Q: What does transition-state theory on HSE06-D3(BJ)//r2SCAN+rVV10 give for the reaction O-H* + BF3 → O-BF2* + HF (first ligand exchange) on α-cristobalite SiO2(101) with 4.9 single silanols per nm² (1.63 nm² cell) (remark: r2SCAN+rVV10 missed its lab check on barriers)?
A: The log10 of the reaction rate per free site (s⁻¹) from the gas phase at 1 Torr and 100 °C is -0.7, the log10 of the reaction rate per free site (s⁻¹) from the gas phase at 1 Torr and 200 °C is -0.5, the log10 of the reaction rate per free site (s⁻¹) from the gas phase at 1 Torr and 300 °C is -0.3, the log10 of the reaction rate per free site (s⁻¹) from the gas phase at 1 Torr and 400 °C is -0.2, the log10 of the rate constant (s⁻¹) for reaction from the adsorbed state at 100 °C is 3.2 and the log10 of the rate constant (s⁻¹) for reaction from the adsorbed state at 200 °C is 5.0.

Q: What does transition-state theory on r2SCAN+rVV10 give for the ligand transfer F* + SiBr4 → Br* + SiFBr3, which hands Br to a top Zr atom (originally bonded to 6 F) on β-ZrF4(-111) surface (1.80 nm² surface cell) (remark: this method missed its lab check on barriers)?
A: The log10 of the reaction rate per free site (s⁻¹) from the gas at 1 Torr and 150 °C is -5.5, the log10 of the reaction rate per free site (s⁻¹) from the gas at 1 Torr and 250 °C is -4.5, the log10 of the reaction rate per free site (s⁻¹) from the gas at 1 Torr and 350 °C is -3.8, the log10 of the rate constant (s⁻¹) from the adsorbed state at 150 °C is 1.0, the log10 of the rate constant (s⁻¹) from the adsorbed state at 250 °C is 3.0 and the log10 of the rate constant (s⁻¹) from the adsorbed state at 350 °C is 4.3.

Task: estimate the transition-state theory on HSE06-D3(BJ)//r2SCAN+rVV10 result for the reaction H2O(g) + C2H5* → OH* + C2H6(g) (exchange with a surface group; the molecule's H atom bonds to the surface group's C atom, and the rest of the molecule stays on the surface) at a surface In atom on InN(0001) surface with spectator H adatoms away from the reaction site (H adatoms at 0.75 per surface atom, one of them on an adjacent In, 1.30 nm² cell) (remark: not checked against measurements).
Answer: log10 of the reaction rate per free site in s⁻¹ from the gas at 1 Torr and 400 °C 3.8, log10 of the reaction rate per free site in s⁻¹ from the gas at 1 Torr and 550 °C 3.6, log10 of the reaction rate per free site in s⁻¹ from the gas at 1 Torr and 700 °C 3.5, log10 of the rate constant in s⁻¹ from the adsorbed state at 400 °C 6.3, log10 of the rate constant in s⁻¹ from the adsorbed state at 550 °C 7.4 and log10 of the rate constant in s⁻¹ from the adsorbed state at 700 °C 8.2

Task: estimate the transition-state theory on HSE06-D3(BJ)//r2SCAN+rVV10 result for the etch step Cl2(g) → Cl (on a further Si and its neighbour Si) + Cl (on the site's own Si), with the surface's Si-Si parted (the first reaction of Cl2 near the Si-Si chain bond of (*Si)(*SiF)2SiF) on F-Si(110) surface with each top Si atom singly terminated (1.25 nm² surface cell) (remark: r2SCAN+rVV10 missed its lab check on barriers; a higher saddle may lie on the way; another bond may react more easily).
Answer: log10 of the reaction rate per free site in s⁻¹ from the gas phase at 1 Torr and 25 °C -12.4, log10 of the reaction rate per free site in s⁻¹ from the gas phase at 1 Torr and 250 °C -6.2, log10 of the reaction rate per free site in s⁻¹ from the gas phase at 1 Torr and 600 °C -2.7, log10 of the rate constant in s⁻¹ for reaction from the adsorbed state at 25 °C -5.9 and log10 of the rate constant in s⁻¹ for reaction from the adsorbed state at 250 °C 1.6

Q: What does transition-state theory on rev-vdW-DF2//r2SCAN+rVV10 give for the etch step *NH + HCl(g) → Cl (on 1 Al) + *NH-H (HCl splitting its H-Cl bond) on AlN(10-10), with one F on each top Al and one H on each top N (0.93 nm² cell) (remark: not checked against measurements)?
A: The log10 of the reaction rate per free site in s⁻¹ from the gas phase at 1 Torr and 25 °C is -28.7, the log10 of the reaction rate per free site in s⁻¹ from the gas phase at 1 Torr and 250 °C is -15.5, the log10 of the reaction rate per free site in s⁻¹ from the gas phase at 1 Torr and 600 °C is -8.5, the log10 of the rate constant in s⁻¹ for reaction from the adsorbed state at 25 °C is -25.1, the log10 of the rate constant in s⁻¹ for reaction from the adsorbed state at 250 °C is -9.6 and the log10 of the rate constant in s⁻¹ for reaction from the adsorbed state at 600 °C is -1.4.

Task: estimate the transition-state theory on HSE06-D3(BJ)//r2SCAN+rVV10 result for the etch step (*Ge)GeHCl2 + H2O(g) → *GeH + GeHCl2(OH)(g) (H2O breaking the last Ge-Ge back bond) on H-Ge(111) surface with each top Ge atom singly terminated (1.25 nm² surface cell) (remark: r2SCAN+rVV10 missed its lab check on barriers).
Answer: log10 of the reaction rate per free site in s⁻¹ from the gas phase at 1 Torr and 25 °C -27.5, log10 of the reaction rate per free site in s⁻¹ from the gas phase at 1 Torr and 250 °C -14.8, log10 of the reaction rate per free site in s⁻¹ from the gas phase at 1 Torr and 600 °C -8.0, log10 of the rate constant in s⁻¹ for reaction from the adsorbed state at 25 °C -22.1 and log10 of the rate constant in s⁻¹ for reaction from the adsorbed state at 250 °C -8.2

Task: estimate the transition-state theory on rev-vdW-DF2//r2SCAN+rVV10 result for the reaction C2H4(g) → C2H4* (addition to dangling bonds; one C atom bonds to each site) at two top atoms that face each other across a trough (bare Ge and bare Ge) on otherwise H-terminated Si(110) (1.25 nm² surface cell) (remark: r2SCAN+rVV10 missed its lab check on barriers).
Answer: log10 of the reaction rate per free site in s⁻¹ from the gas at 1 Torr and 400 °C 4.0, log10 of the reaction rate per free site in s⁻¹ from the gas at 1 Torr and 600 °C 3.6, log10 of the reaction rate per free site in s⁻¹ from the gas at 1 Torr and 800 °C 3.3, log10 of the reaction rate per free site in s⁻¹ from the gas at 1 Torr and 1000 °C 3.2, log10 of the rate constant in s⁻¹ from the adsorbed state at 400 °C 11.9 and log10 of the rate constant in s⁻¹ from the adsorbed state at 600 °C 12.1

Task: estimate the transition-state theory on r2SCAN+rVV10 result for the reaction H(g) + CH3* → CH4(g) (abstraction by a radical) at a surface C atom at a step's edge on stepped (0001) surface of 4H-SiC (bilayer step height), all other surface sites capped by H (neighbouring C site occupied by H, cell area 2.62 nm²) (remark: this method missed its lab check on barriers).
Answer: log10 of the reaction rate per free site in s⁻¹ from the gas at 1 Torr and 1100 °C 2.3, log10 of the reaction rate per free site in s⁻¹ from the gas at 1 Torr and 1350 °C 2.8 and log10 of the reaction rate per free site in s⁻¹ from the gas at 1 Torr and 1600 °C 3.1

Q: What does transition-state theory on RPBE//r2SCAN+rVV10 give for the etch step (*N)2(*NH)SiF + HF(g) → (*N)(*NH)SiF2 + *NH (HF breaking the Si-N back bond (to *N)) on β-Si3N4(0001) with 6.0 NH2 and 6.0 NH per nm² (1.50 nm² cell) (remark: r2SCAN+rVV10 missed its lab check on barriers)?
A: The log10 of the reaction rate per free site (s⁻¹) from the gas at 1 Torr and 250 °C is -8.9, the log10 of the reaction rate per free site (s⁻¹) from the gas at 1 Torr and 600 °C is -4.6, the log10 of the rate constant (s⁻¹) from the adsorbed state at 25 °C is -13.3, the log10 of the rate constant (s⁻¹) from the adsorbed state at 250 °C is -2.4 and the log10 of the rate constant (s⁻¹) from the adsorbed state at 600 °C is 3.4.

Q: What does transition-state theory on r2SCAN+rVV10 give for the reaction H2O → OH* + H* (dissociative adsorption) on GaAs(110) clean surface (1.35 nm² surface cell) (remark: this method missed its lab check on barriers)?
A: The log10 of the reaction rate per free site in s⁻¹ from the gas at 1 Torr and 200 °C is -2.6, the log10 of the reaction rate per free site in s⁻¹ from the gas at 1 Torr and 300 °C is -1.7, the log10 of the reaction rate per free site in s⁻¹ from the gas at 1 Torr and 400 °C is -1.1, the log10 of the rate constant in s⁻¹ from the adsorbed state at 100 °C is -5.4, the log10 of the rate constant in s⁻¹ from the adsorbed state at 200 °C is -1.5 and the log10 of the rate constant in s⁻¹ from the adsorbed state at 300 °C is 1.0.

Task: estimate the transition-state theory on RPBE//r2SCAN+rVV10 result for the ligand transfer F* + B(CH3)3 → CH3* + BF(CH3)2, which hands CH3 to a top Hf atom (originally bonded to 6 F) on glassy HfF4 (1.39 nm² surface cell) (remark: r2SCAN+rVV10 missed its lab check on barriers; a lower path may exist; one site of one small amorphous model).
Answer: log10 of the reaction rate per free site (s⁻¹) from the gas at 1 Torr and 150 °C -17.0, log10 of the reaction rate per free site (s⁻¹) from the gas at 1 Torr and 250 °C -13.9 and log10 of the reaction rate per free site (s⁻¹) from the gas at 1 Torr and 350 °C -11.8

Q: What does transition-state theory on rev-vdW-DF2//r2SCAN+rVV10 give for the ligand transfer F* + HI → I* + HF, which hands I to a top Al atom (originally bonded to 6 F) on (01-12) surface of α-AlF3 at its hexacoordinate site (1.92 nm² surface cell) (remark: r2SCAN+rVV10 missed its lab check on barriers; a higher saddle may lie on the way; the barrier may be largely the molecule's release from another site; the products lie above the transition state)?
A: The log10 of the reaction rate per free site (s⁻¹) from the gas at 1 Torr and 150 °C is -1.0, the log10 of the reaction rate per free site (s⁻¹) from the gas at 1 Torr and 250 °C is -0.2, the log10 of the reaction rate per free site (s⁻¹) from the gas at 1 Torr and 350 °C is 0.3, the log10 of the rate constant (s⁻¹) from the adsorbed state at 150 °C is 1.7, the log10 of the rate constant (s⁻¹) from the adsorbed state at 250 °C is 3.9 and the log10 of the rate constant (s⁻¹) from the adsorbed state at 350 °C is 5.4.

Task: estimate the transition-state theory on RPBE//r2SCAN+rVV10 result for the ligand transfer F* + B(OCH3)3 → OCH3* + BF(OCH3)2, which hands OCH3 to a top Hf atom (originally bonded to 5 F and 3 O) on F-covered monoclinic HfO2(-111), 18.3 F atoms/nm² (1.31 nm² surface cell) (remark: r2SCAN+rVV10 missed its lab check on barriers; a higher saddle may lie on the way; the barrier may be largely the molecule's release from another site; the starting site has a lower form; the surface is metastable, as it has a lower form).
Answer: log10 of the reaction rate per free site (s⁻¹) from the gas at 1 Torr and 150 °C -18.6, log10 of the reaction rate per free site (s⁻¹) from the gas at 1 Torr and 250 °C -15.2 and log10 of the reaction rate per free site (s⁻¹) from the gas at 1 Torr and 350 °C -12.8

Task: estimate the transition-state theory on rev-vdW-DF2//r2SCAN+rVV10 result for the reaction OH* + H2S → SH* + H2O (surface group's replacement) on OH-terminated anatase TiO2(001) with 4.7 terminal OH groups per nm² (1.28 nm² surface cell) (remark: not checked against measurements; the products lie above the transition state).
Answer: log10 of the reaction rate per free site in s⁻¹ from the gas at 1 Torr and 100 °C -3.5, log10 of the reaction rate per free site in s⁻¹ from the gas at 1 Torr and 200 °C -2.3, log10 of the reaction rate per free site in s⁻¹ from the gas at 1 Torr and 300 °C -1.5, log10 of the reaction rate per free site in s⁻¹ from the gas at 1 Torr and 400 °C -0.9, log10 of the rate constant in s⁻¹ from the adsorbed state at 100 °C 1.5 and log10 of the rate constant in s⁻¹ from the adsorbed state at 200 °C 3.8

Q: What does transition-state theory on ωB97M-V//r2SCAN+rVV10 give for the reaction O-SnMe3* + H2O → O-SnMe2(OH)* + CH4 (co-reactant's ligand exchange; following O-H* + SnMe4 → O-SnMe3* + CH4; the grafted Sn is bonded to one O of the surface) on OH-covered bixbyite In2O3(111), bridging OH site density 3.4 per nm² (1.78 nm² surface cell) (remark: r2SCAN+rVV10 missed its lab check on barriers; a higher saddle may lie on the way; the barrier may be largely the molecule's release from another site)?
A: The log10 of the reaction rate per free site in s⁻¹ from the gas at 1 Torr and 200 °C is -6.9, the log10 of the reaction rate per free site in s⁻¹ from the gas at 1 Torr and 300 °C is -5.6, the log10 of the reaction rate per free site in s⁻¹ from the gas at 1 Torr and 400 °C is -4.6, the log10 of the rate constant in s⁻¹ from the adsorbed state at 100 °C is -10.5, the log10 of the rate constant in s⁻¹ from the adsorbed state at 200 °C is -5.8 and the log10 of the rate constant in s⁻¹ from the adsorbed state at 300 °C is -2.6.

Q: What does transition-state theory on HSE06-D3(BJ)//r2SCAN+rVV10 give for the reaction Ge2H6(g) → GeH3* + GeH3* (dissociative adsorption; GeH3 goes to the Ge atom and GeH3 to the Sn atom) at neighbouring atoms of two dimers in one row (bare Ge and bare Sn) on otherwise H-covered Ge(001)-2×1 (2.56 nm² cell) (remark: r2SCAN+rVV10 missed its lab check on barriers; a lower path may exist)?
A: The log10 of the reaction rate per free site in s⁻¹ from the gas at 1 Torr and 300 °C is -0.6, the log10 of the reaction rate per free site in s⁻¹ from the gas at 1 Torr and 400 °C is -0.4, the log10 of the reaction rate per free site in s⁻¹ from the gas at 1 Torr and 500 °C is -0.1, the log10 of the rate constant in s⁻¹ from the adsorbed state at 300 °C is 4.6, the log10 of the rate constant in s⁻¹ from the adsorbed state at 400 °C is 5.7 and the log10 of the rate constant in s⁻¹ from the adsorbed state at 500 °C is 6.5.